First-principles data

Formula; Symmetry; Theory; Remark; Result
Sb1 Tb1 Zr1; I4/mmm, No. 139; r2SCAN+rVV10; -; "unscreened plasma energy of free electrons 3.29 eV; least unscreened plasma energy over polarisations 2.64 eV; lowest plasmon 16.22 eV; sunlight absorbed by an opaque piece 50 %; daylight through a 10 nm film 33 %; width of hyperbolic range 0.00 eV"
Mn3 Ni1 Zr2; R-3m, No. 166; r²SCAN; -; volume 16.0 Å³/atom
Ba1 La1 O4 Sc1; I4mm, No. 107; r²SCAN; -; "mean Bader basin volume (Ba) 22.7 Å³; mean Bader basin volume (La) 19.5 Å³; mean Bader basin volume (Sc) 8.0 Å³; mean Bader basin volume (O) 14.3 Å³"
Sc2Pd3Zn2; C2/m; r²SCAN; -; "unscreened plasma energy of free electrons 4.32 eV; least unscreened plasma energy over polarisations 3.71 eV; lowest plasmon 10.87 eV; plasmonic quality −ε1/ε2 at 633 nm 0.47; sunlight absorbed by an opaque piece 41 %; daylight through a 10 nm film 40 %"
Fe3 Ti2 Zr1; P4/mmm, No. 123; r²SCAN; -; "field gradient Vzz (Zr) -3.69 ×10²¹ V/m²; field gradient's asymmetry (Zr) 0.00; quadrupole coupling size (Zr) 15.7 MHz; highest NQR line (Zr) 4.72 MHz; field gradient Vzz (Ti) 0.23 ×10²¹ V/m²; field gradient's asymmetry (Ti) 0.00"
Al1 Hf1 Pt6; P4/mmm, No. 123; r²SCAN; -; "electrons per atom (filled shells, Hf 5d) 2.9; band centre from the Fermi level (filled shells, Hf 5d) -3.91 eV; electrons per atom (filled shells, Pt 5d) 8.9; band centre from the Fermi level (filled shells, Pt 5d) -3.66 eV; electrons per atom (filled shells, Al 3p) 2.1; band centre from the Fermi level (filled shells, Al 3p) -5.03 eV"
YMg2Al; P4/mmm; r²SCAN; -; "shear modulus 31.3 GPa; Young's modulus 78.5 GPa; Poisson ratio 0.25; density 2.98 g/cm³; hydrostatic bulk modulus 53.1 GPa; universal anisotropy index 4.4"
C₈H₁₄F₃PS; P-1, No. 2; r2SCAN+rVV10; -; distance to the next valence band 0.00 eV
Ba2PdAg2; C2/m; r²SCAN; metallic, and in good metals electrons carry most of the heat; "bulk over shear modulus 2.43; longitudinal sound speed 2.84 km/s; transverse sound speed 1.46 km/s; mean sound speed 1.64 km/s; Debye temperature 155 K; minimum lattice thermal conductivity 0.32 W/(m K)"
Fe6GaGe; P-6m2; r²SCAN; -; "plasma frequency 4.51 eV; rms Fermi velocity 4.29 ×10⁵ m/s; resistivity times mean free path 12.1 ×10⁻¹⁶ Ω m²; lowest plasma frequency 4.01 eV; highest plasma frequency 5.36 eV; resistivity times mean free path along best axis 9.32 ×10⁻¹⁶ Ω m²"
Al4 Mg1 Sc5; P4/mmm, No. 123; r²SCAN; -; "colour CIELAB (L*) 82; colour CIELAB (a*) -2; colour CIELAB (b*) 5; colour CIELAB (C*) 6"
Ag1 Ca5 Zn2; I4/mcm, No. 140; r²SCAN; -; bulk modulus 30 GPa